DFT results

r2SCAN gives HfZrFe (C2/m) a mean Bader charge (Hf) of 0.94 e, a mean Bader charge (Zr) of 0.74 e and a mean Bader charge (Fe) of -1.67 e. r2SCAN gives Y3Zn3Ga (Imm2, orthorhombic) a formation energy of -0.47 eV/atom. r2SCAN predicts that PdIn5S8 (F-43m, cubic) has a field gradient Vzz (Pd) of 0.00 ×10²¹ V/m². r2SCAN gives NbVWMo2 (P21/m, monoclinic) a volume of 15.6 Å³/atom. r2SCAN+rVV10 predicts that C14H9N3O3 (P21) has a mean Bader charge (C) of 0.25 e, a mean Bader charge (H) of 0.10 e, a mean Bader charge (O) of -0.73 e and a mean Bader charge (N) of -0.73 e. r2SCAN predicts that Ir3Zn (C2/m, monoclinic) has an interband ε2 (0.5 eV) of 93, an interband ε2 (0.75 eV) of 98, an interband ε2 (1 eV) of 65, an interband ε2 (1.25 eV) of 50, an interband ε2 (1.5 eV) of 44 and an interband ε2 (2 eV) of 35. r2SCAN gives BaZn3ScGaO7 (P63mc, hexagonal) an electrons per atom (filled shells, Ga 4s) of 0.5, a band centre from the valence band top (filled shells, Ga 4s) of -5.88 eV, an electrons per atom (filled shells, Ga 4p) of 0.8, a band centre from the valence band top (filled shells, Ga 4p) of -3.94 eV, an electrons per atom (filled shells, O 2p) of 5.2 and a band centre from the valence band top (filled shells, O 2p) of -2.48 eV. r2SCAN predicts that Ca2ZrIr4Ge3 (P-4m2) has a quadrupole coupling size (Zr) of 7.54 MHz and a highest NQR line (Zr) of 2.26 MHz. r2SCAN+rVV10 shifted to the HSE06 gap gives C16H22O10Pb2 (P-1) a refractive index at long wavelengths of 1.72, an electronic permittivity of 2.97, a refractive index at 589 nm of 1.76, a birefringence at long wavelengths of 0.143, a birefringence at 589 nm of 0.157 and a Abbe number of 30. r2SCAN predicts that BaPb2F6 (C2/m, monoclinic) has a nearest neighbours (Pb–F) of 2.33 Å and a nearest neighbours (Ba–F) of 2.61 Å. r2SCAN+U predicts that LiZn2V3O8 (C2/c, monoclinic) has a mean Bader basin volume (Li) of 2.8 Å³, a mean Bader basin volume (Zn) of 10.5 Å³, a mean Bader basin volume (V) of 7.1 Å³ and a mean Bader basin volume (O) of 12.2 Å³. r2SCAN gives ZrRuPtIn (I-4m2, tetragonal) a plasma frequency of 4.78 eV, a rms Fermi velocity of 7.67 ×10⁵ m/s, a resistivity times mean free path of 16.7 ×10⁻¹⁶ Ω m², a lowest plasma frequency of 1.81 eV, a highest plasma frequency of 7.88 eV and a resistivity times mean free path along best axis of 6.27 ×10⁻¹⁶ Ω m². r2SCAN gives Mg2Pt2Ga3 (C2/m, monoclinic) a mean Bader charge (Mg) of 1.61 e, a mean Bader charge (Pt) of -1.96 e and a mean Bader charge (Ga) of 0.24 e. r2SCAN+rVV10 shifted to the HSE06 gap gives RbIn4Br5 (I4/m, tetragonal) a calculated onset above band gap of 0.01 eV, an onset of direct absorption at 10 per μm of 3.02 eV, a direct absorption at 589 nm of 0.00 per μm and an efficiency of an ideal solar cell 0.5 μm thick by direct absorption of 17.0 %. r2SCAN predicts that ZrIr7 (Fm-3m, cubic) has a formation energy of -0.39 eV/atom. r2SCAN predicts that Ca2Mg4Zn3 (C2/m) has a unscreened plasma energy of free electrons of 4.33 eV, a least unscreened plasma energy over polarisations of 2.88 eV, a lowest plasmon of 10.94 eV, a plasmonic quality −ε1/ε2 at 633 nm of 1.1, a sunlight absorbed by an opaque piece of 25 % and a daylight through a 10 nm film of 24 %. r2SCAN gives AuZn5Ga2 (Cm, monoclinic) a states at the Fermi level per eV per atom of its element (Au 5d) of 0.062, a states at the Fermi level per eV per atom of its element (Zn 3d) of 0.009, a states at the Fermi level per eV per atom of its element (Ga 4s) of 0.079 and a states at the Fermi level per eV per atom of its element (Ga 4p) of 0.38. r2SCAN+rVV10 gives Cs3AsCl6 (P21/c, monoclinic) a hole mass (normal to the ab plane) of 1.9 m_e, a hole mass (along b) of 2.2 m_e and a hole mass (along a) of 2.4 m_e. r2SCAN predicts that Ag3Cr3TiS8 (Cm) has an electrons per atom (filled shells, Ag 4d) of 9.8, a band centre from the valence band top (filled shells, Ag 4d) of -3.58 eV, an electrons per atom (filled shells, Cr 3d) of 4.7, a band centre from the valence band top (filled shells, Cr 3d) of -2.28 eV, an electrons per atom (filled shells, Ti 3d) of 2.6 and a band centre from the valence band top (filled shells, Ti 3d) of -3.19 eV. r2SCAN predicts that V3Cr2Mn (P4/mmm, tetragonal) has a resistivity times mean free path along worst axis of 11.2 ×10⁻¹⁶ Ω m² and a spin polarisation of current of -33 %. r2SCAN gives DyHoMgS4 (Imma, orthorhombic) an electron density of states mass of 0.45 m_e, an effective density of conduction states at 300 K of 7.5e+18 per cm³, a distance to the next conduction band of 0.42 eV, a hole mass of 1.2 m_e, a hole density of states mass of 2.7 m_e and an effective density of valence states at 300 K of 1.1e+20 per cm³. r2SCAN+U predicts that Zr2MoO6 (P-1, triclinic) has a mean electron effective mass of 2.50 m_e. r2SCAN predicts that SrPd2Ge (P63/mmc, hexagonal) has an interband ε2 (0.5 eV) of 6.6, an interband ε2 (0.75 eV) of 4.9, an interband ε2 (1 eV) of 3.8, an interband ε2 (1.25 eV) of 4.2, an interband ε2 (1.5 eV) of 9.2 and an interband ε2 (2 eV) of 6.5. r2SCAN+rVV10 predicts that RbYS2 (R-3m, rhombohedral) has a mean Bader charge (Rb) of 0.80 e, a mean Bader charge (Y) of 2.04 e and a mean Bader charge (S) of -1.42 e.